First-principles data

Task: estimate the ωB97X-D3(BJ) result for the gas-phase ligand exchange Sb(N(CH3)2)3 + AlCl3 → Sb(N(CH3)2)2Cl + Al(N(CH3)2)Cl2.
Answer: internuclear separation of the reacting Sb–N bond in the first reactant 2.01 Å, MBO(Sb–N) for the reacting bond in the first reactant 0.89, net charge on the Sb atom in reactant 1 by Hirshfeld partitioning 0.45 e, Al–Cl bond length (reacting bond, second reactant) 2.07 Å, second-reactant Mayer bond order for the Al–Cl bond that undergoes reaction 1.27 and q_Hirshfeld(Al) in reactant 2 0.54 e